Simulation summary

Within r²SCAN, gallium-site mercury (Hg_{Ga}) in CaZn3Ga (space group I4mm) (1 in 5) is found to have an energy of substitution of 0.35 eV.